First-principles data

(111) surface of silicon with every outermost atom terminated by a single hydrogen atom, etch step (*Si)3Si(OCH3) + HF(g) → (*Si)2SiF(OCH3) + *SiH (HF breaking the Si-Si back bond), in-plane cell area of 1.15 nm² by HSE06-D3(BJ)//r²SCAN+rVV10 (remark: r2SCAN+rVV10 missed its lab check on barriers) → activation barrier (from the adsorbed state) 2.15 eV, transition-state energy (relative to the separated reactants) 1.72 eV, reverse barrier 2.07 eV
(110) surface of germanium with every outermost atom terminated by a single hydrogen atom, etch step (*Ge)(*GeH)2Ge• + NF3(g) → (*Ge)(*GeH)2GeF + NF2(g) (the dangling bond taking F from NF3), in-plane cell area of 1.36 nm² by r²SCAN+rVV10 (remark: this method missed its lab check on barriers; semilocal DFT tends to lower or remove radicals' barriers) → activation barrier (from the adsorbed state) 0.13 eV, transition-state energy (relative to the separated reactants) -0.02 eV, reverse barrier (from the adsorbed products) 2.45 eV, overall barrier (largest rise from any state to a later one, desorption included) 0.15 eV
SiO2(101) (α-cristobalite, 4.9 single silanols/nm²), reaction O-W(NtBu)2(NMe2)* + H2 → O-WH(NtBu)2* + HNMe2 (co-reactant's ligand exchange; following O-H* + W(NtBu)2(NMe2)2 → O-W(NtBu)2(NMe2)* + HNMe2; the grafted W is bonded to one O of the surface), simulation cell of area 1.63 nm² by HSE06-D3(BJ)//r²SCAN+rVV10 (remark: r2SCAN+rVV10 missed its lab check on barriers) → activation barrier (from the adsorbed state) 1.39 eV, transition-state energy (relative to the separated reactants) 1.28 eV, reverse barrier (from the adsorbed products) 1.67 eV